Formula  Symmetry  System  Method  Remark  Result
the reaction H2O* + I* → HI* + OH* on Co(0001)  -  -  r2SCAN+rVV10//rev-vdW-DF2  not checked against measurements  ΔE of reaction with adsorbates at infinite separation 1.32 eV
amorphous In-Ga-Zn-O (In:Ga:Zn = 2:2:1)  -  O atom (bonded to 2 Ga and 1 Zn at 1.82 to 1.95 Å), pristine, quenched model 5  HSE06 on r2SCAN geometries  such values missed their lab check; a learned potential made the glass  ¹⁷O quadrupole coupling constant (C_Q) 5.73 MHz
an interstitial O2 molecule in amorphous In-Zn oxide (In:Zn = 1:1)  -  at a site beside a void where it rests at charge -1 as a superoxide ion, with O bonded to Zn at 1.99 Å, Zn at 2.09 Å, and O bonded to Zn at 2.32 Å, In at 2.41 Å  HSE06 (relaxed in HSE06)  a learned potential made the glass; not checked against measurements, and a related check on crystals missed; one site in one model; includes a lasting rearrangement of the glass  (2-/-) charge transition level below the CBM 0.84 eV
amorphous InZnO_x (In/Zn = 5/1)  -  In atom (neighbours O at 2.11, 2.14, 2.17, 2.17 and 2.30 Å; nearest metal Zn at 3.00 Å; 2.15 Å from the defect) at an O vacancy (charge +2; the missing O was bonded to 4 In; nearest metals In at 2.1 Å, In at 2.2 Å, In at 2.4 Å, In at 2.8 Å and In at 3.6 Å)  r²SCAN  such values missed their lab check, which had only other elements; a learned potential made the glass  ¹¹⁵In nuclear quadrupole coupling constant (C_Q) 281 MHz; η_Q 0.64
gas-phase reaction SiH2Me2 → SiHMe + CH4  -  -  ωB97M-V//PBE0-D3(BJ)  -  reaction enthalpy ΔH_r at T = 298 K 218.8 kJ mol⁻¹; reaction free energy at 298 K and 1 bar 174 kJ mol⁻¹; reaction free energy at 500 K and 1 bar 144 kJ mol⁻¹; reaction free energy at 700 K and 1 bar 115 kJ mol⁻¹
gaseous SnMeBr3⁺  -  doublet, cation of: tribromo(methyl)tin  ωB97X-D3(BJ)  -  lowest Hirshfeld spin population among the bromine atoms 0.00; maximum Hirshfeld spin population on a single Br atom 0.50
NiSi₂ (nickel disilicide)  Fm3̄m, no. 225  random distribution of P on the Si sublattice, 5.8 defects per 100 lattice sites, i.e. 9% of the Si sublattice  GGA-PBEsol  -  ρ_calc 4.87 g/cc; volume change relative to the perfect crystal with the same number of lattice sites (uncertainty at least 0.5 percentage points) 0.4 %
HfZrO₄ (HZO)  Pc, no. 7  hydrogen-yttrium pair (Hᵢ–Y_{Hf}), polar orthorhombic phase, Hf and Zr in alternate (001) planes, charge 0, C1 symmetry, local vibrational mode: the 2nd highest of 2, a bend or wag of H across its bond to O  RPBE at r2SCAN's lattice  -  harmonic vibrational frequency 928 cm-1